Simulation summary

| compound | space group | case | functional | remark | energy of substitution [eV] |
|---|---|---|---|---|---|
| V2RhGa | I4/mmm | In substituting for Ga, 1 in 8 | vdW-DF-C09 | doubtful: it includes the strain energy of another functional's geometry | 1.36 |
| tetragonal Pt6AuGa | P4/mmm | point defect Ag(Au), 1-in-4 replacement | PBEsol | - | -0.10 |
| orthorhombic Pt5Cu2Ga | Pbam | point defect Ag(Cu), 1-in-8 replacement | SOGGA | doubtful: it includes the strain energy of another functional's geometry | 0.69 |
| tetragonal InSb2O4Br | P4/mmm | point defect Cl(Br), 1-in-4 replacement | r2SCAN+D3(BJ)-ATM | - | -0.30 |